Simulation summary

Calculations on Si5GeN8 (Cc, no. 9) (-1.6% [100] uniaxial strain) with r2SCAN yield an a-axis lattice constant of 7.681 angstrom, a cell parameter along the b axis of 13.62 angstrom, a lattice parameter c of 5.694 angstrom, a mass density of 3.624 g/cm^3, an avg. NN distance rNN of 1.731 angstrom and a shortest N nearest-neighbour distance of 1.716 angstrom.

Calculations on Ti3N2O3 (Cmc21, no. 36) (+2.4% equibiaxial strain in (001)) with PBE yield an a-axis lattice constant of 3.847 angstrom, a cell parameter along the b axis of 10.16 angstrom, a lattice parameter c of 9.876 angstrom, a mass density of 3.780 g/cm^3, an avg. NN distance rNN of 1.944 angstrom and a shortest O nearest-neighbour distance of 1.947 angstrom.

With PBEsol, we obtain for CrFeHgZn (P4mm) (at 4 GPa) (remark: not the ground state) an a-axis lattice constant of 3.078 angstrom, a lattice parameter c of 6.009 angstrom, a mass density of 10.91 g/cm^3, an avg. NN distance rNN of 2.587 angstrom, a shortest Fe nearest-neighbour distance of 2.516 angstrom and a distance from iron to the furthest atom in its first coordination sphere of 2.735 angstrom.

With PBE, we obtain for Ta3Ti3C4Si2 (P3m1, no. 156) (-1.6% equibiaxial strain in (0001)) an a-axis lattice constant of 3.078 angstrom, a lattice parameter c of 18.07 angstrom, a mass density of 8.856 g/cm^3, an avg. NN distance rNN of 2.236 angstrom, a shortest Ta nearest-neighbour distance of 2.180 angstrom and a distance from tantalum to the furthest atom in its first coordination sphere of 2.227 angstrom.

Calculations on IrMoGe2 (P21, no. 4) (-0.8% equibiaxial strain in (001)) with r2SCAN yield an a-axis lattice constant of 4.893 angstrom, a cell parameter along the b axis of 4.802 angstrom, a lattice parameter c of 5.166 angstrom, a mass density of 11.86 g/cm^3, an avg. NN distance rNN of 2.472 angstrom and a shortest Mo nearest-neighbour distance of 2.499 angstrom.

Calculations on NbHfPb2O6 (P4/mmm, no. 123) with PBEsol yield an a-axis lattice constant of 4.071 angstrom, a lattice parameter c of 8.158 angstrom, a mass density of 9.601 g/cm^3, an avg. NN distance rNN of 2.194 angstrom, a shortest Hf nearest-neighbour distance of 2.036 angstrom and a distance from hafnium to the furthest atom in its first coordination sphere of 2.072 angstrom.

Calculations on TaNbCN (P3m1) (+0.5% uniaxial strain along [1-100]) with PBE yield an a-axis lattice constant of 3.016 angstrom, a lattice parameter c of 5.746 angstrom, a mass density of 11.04 g/cm^3, an avg. NN distance rNN of 2.247 angstrom, a shortest C nearest-neighbour distance of 2.241 angstrom and a distance from carbon to the furthest atom in its first coordination sphere of 2.249 angstrom.

Calculations on Ga2InPAs2 (P3m1, no. 156) (+2% [11-20] uniaxial strain) with PBE yield an a-axis lattice constant of 4.109 angstrom, a lattice parameter c of 10.09 angstrom, a mass density of 4.833 g/cm^3, an avg. NN distance rNN of 2.495 angstrom, a shortest In nearest-neighbour distance of 2.579 angstrom and a distance from indium to the furthest atom in its first coordination sphere of 2.603 angstrom.